Crystal; Case; Method; Remark; Impurity segregation energy at the most favourable site with respect to a substitutional lattice site in bulk CuAl2 (negative = exothermic) [eV]
Ta-for-Al substitution at the (101)[010] symmetric tilt grain boundary in the θ phase CuAl2; A = 0.92 nm² per solute; r2SCAN; "not checked against measurements; a lower structure of the clean boundary exists"; -0.14